| formula | symmetry | functional | shear modulus G [GPa] | tensile modulus [GPa] | Poisson ratio | crystallographic density D$_{x}$ [g/cm3] | modulus of hydrostatic compression [GPa] | elastic anisotropy index Aᵁ |
|---|---|---|---|---|---|---|---|---|
| Au$_{2}$AgGe | P4/mmm, No. 123 | r2SCAN | 16.2 | 46.3 | 0.43 | 13.4 | 112 | 3.8 |
| Mg$_{2}$ScCr$_{3}$S$_{8}$ | R$\bar{3}$m, No. 166 | r2SCAN | 32.6 | 86.5 | 0.33 | 3.07 | 83.3 | 0.76 |